1. hydroxylated monoclinic HfO2(-111), with 2.3 terminal OH and 2.3 bridging OH per nm², reaction [C6H6N]* + HfCl4 → Cl* + [C6H6N]HfCl3 at a full inhibitor layer of aniline (bound by aniline + OH* → C6H6N* + H2O; 4.6 per nm²), 1.31 nm² cell, gas at 10 Pa: transition-state theory on HSE06-D3(BJ)//r2SCAN+rVV10 (remark: not checked against measurements; with estimated vibrations) base-10 logarithm of the product desorption rate constant in s⁻¹ at 250 °C 12.6
2. bare Cu(111) slab, bis(cyclopentadienyl)nickel adsorbed on a full inhibitor layer of aniline (bound by aniline → C6H6N* + ½ H2; 5.4 per nm²), less one molecule per cell,, 1.48 nm² cell, gas at 10 Pa: transition-state theory on r2SCAN+rVV10 (remark: not checked against measurements; with estimated vibrations) log10 of the fractional coverage of physisorbed or chemisorbed intact molecules in equilibrium with the gas at 250 °C, not counting reactions -8.2